Simulation summary

methylated amorphous SiO2 (a model of SiOCH), with 2.8 Si-CH3 and 1.4 OH per nm², reaction PhCOOH → C7H5O2* + H* (by O-H scission, opening one of the surface's Si-O bonds; PhCOOH = benzoic acid), 1.45 nm² cell
functional: ωB97M-V//r2SCAN+rVV10
remark: r2SCAN+rVV10 missed its lab check on barriers; one patch of a glass that a learned potential made; the slab may have a lower form
activation barrier (from the adsorbed state): 1.71 eV
transition-state energy (relative to the separated reactants): 0.80 eV

otherwise clean Si(001)-2×1 under +3.0% in-plane strain, reaction BH2* → BH* + H* (decomposition of an adsorbed fragment; the group's H moves to a surface Si atom that is three or more bonds from its site, and its B atom bonds to a surface Si atom that is two bonds from its site) at the two atoms of one dimer (Si-BH2 and Si-H), 2.51 nm² supercell
functional: rev-vdW-DF2//r2SCAN+rVV10
remark: r2SCAN+rVV10 missed its lab check on barriers; a bare dimer is flat rather than buckled in some state; a spin crossing wasn't calculated; on this stretched face a flat dimer may be lower; the surface rearranged as it relaxed
activation barrier: 2.07 eV